## gas-phase dissociative ionization e⁻ + ZrCp(OH) → Zr(OH) + Cp⁺ + 2 e⁻
CCSD(T)//ωB97X-D3(BJ) results
remark: not checked against measurements
thermodynamic energy threshold E_thr at 0 K: 12.93 eV

## gas-phase dissociative electron attachment e⁻ + RuMeF → RuF⁻ + CH3
r2SCAN-D4//ωB97X-D3(BJ) results
remark: not checked against measurements
thermodynamic energy threshold E_thr at 0 K: 1.10 eV

## gas-phase DEA reaction TiClBr + e⁻ → TiBr⁻ + Cl
PBE0-D3(BJ)//ωB97X-D3(BJ) results
remark: not checked against measurements
thermodynamic energy threshold E_thr at 0 K: 3.90 eV

## the gas-phase ion-pair formation e⁻ + SnOBr2 → SnBr2⁺ + O⁻ + e⁻
ωB97M-V//ωB97X-D3(BJ) results
remark: not checked against measurements
thermodynamic energy threshold E_thr at 0 K: 10.30 eV